First-principles data

Zn2TiMoN4 [Pc] was studied in r2SCAN meta-GGA, where its largest atom-resolved magnetic moment equals 0.80 μB, its saturation magnetisation μ_0M_s equals 0.00 T and its energy of the lowest non-ferromagnetic order relative to the ferromagnetic state equals -10 meV per magnetic atom. Rb₄SeS₃ [Cmmm, orthorhombic] was studied in r²SCAN+rVV10, where its modulus of rigidity equals 5 GPa and its Young's modulus equals 13 GPa.